Calculated properties

With r2SCAN+U, an upper bound, we obtain for triclinic Ga3MnO6 [P1] a barrier to reversing the polarisation of 151.7 meV per atom. With AMSET without the carriers' screening of phonons (r2SCAN's bands fitted to HSE06's, with spin-orbit coupling), we obtain for Cd4AsP3 [P21] (temperature: 600, bands: hse06, carriers: holes, doping: 19) a Seebeck coefficient with 10¹⁹ holes per cm³ at 600 K by AMSET of 361 μV/K, a peak power factor with holes at 600 K by AMSET of 18.5 μW/(cm K²), a peak power factor with holes at 600 K by AMSET along the best axis of 22.3 μW/(cm K²), a ratio of the best axis's peak power factor with holes at 600 K by AMSET to the worst axis's at that doping of 1.5 and a peak figure of merit with holes at 600 K for an assumed lattice of 0.69. Calculations on orthorhombic Rb2Te2 [Pbam] (gap: HSE06, wavelength: 589, thickness: 500) with r2SCAN with spin-orbit coupling, by independent particles and with the shift to HSE06's gap (remark: rough) yield an absorption coefficient at 589 nm with spin-orbit coupling of 9.40 per μm. Calculations on tetragonal VMnTb2O8 [I-4m2] with DFT (r2SCAN) yield a volume of 13.3 Å³/atom. With PBEsol, with HSE06's band energies, we obtain for As2Te2Se [R-3m] (carriers: electrons) an electron mobility from full matrix elements, along the best axis of 2000 cm²/(V s), an electron mobility in the basal plane of 2000 cm²/(V s), an electron mobility along c, where the crystal is tetragonal, trigonal or hexagonal of 540 cm²/(V s), a weighted electron mobility, the mobility times the density-of-states mass to the power 3/2 of 91 cm²/(V s), a momentum relaxation time of electrons of 110 fs and a size of the Seebeck coefficient with 10¹⁸ electrons per cm³, by that model of 230 μV/K. Calculations on trigonal Mg12Sc2N3 [P3m1] with DFT (r2SCAN) yield a resistivity at 300 K of a square wire 8 nm wide in r2SCAN, with any correction for spin-orbit coupling of 27.0 μΩ cm, a Drude lifetime of the electrons at 300 K in r2SCAN, with any correction for spin-orbit coupling of 17.7 fs, a phonon-limited resistivity at 77 K by Ziman's formula in r2SCAN, with any correction for spin-orbit coupling of 2.45 μΩ cm, a plasma energy in r2SCAN, with any correction for spin-orbit coupling of 3.45 eV, a rise of the phonon-limited resistivity with temperature at 300 K in r2SCAN, with any correction for spin-orbit coupling of 0.399 % per K and a ratio of the highest to the lowest resistivity by direction of 40.65. With rev-vdW-DF2, we obtain for hexagonal Bi2Rh3Y [P6/mmm] a volume of 21.8 Å³/atom. With HSE06+D3, we obtain for Cu3SbTe2Br2 [Pmma] a density of 6.02 g/cm³ and an energy above competing phases of 200 meV/atom. With r2SCAN+rVV10, we obtain for orthorhombic CdDyCsSe3 [Cmcm] a bulk modulus of 28 GPa. With DFT (r2SCAN), we obtain for tetragonal Al2NaKTe4 [P4/mcc] a net magnetic moment of 0.00 μB/atom. Calculations on tetragonal BeCuO2 [P4_2/mmc] with r2SCAN+U yield a volume of 8.7 Å³/atom. Calculations on CuZnTiO4 [Imma] with r2SCAN, with HSE06's ε∞ yield a highest vibration at Γ, with the longitudinal shift of 704 cm⁻¹.